| Compound | Case | Method | Bader charge of the N solute [e] | Expansion normal to the boundary, relative to the clean one [Å] |
|---|---|---|---|---|
| interstitial N at the (011) twin boundary in MnP-type NiSi | 1.51 solute atoms per nm² | DFT (r2SCAN) | -2.27 | 0.09 |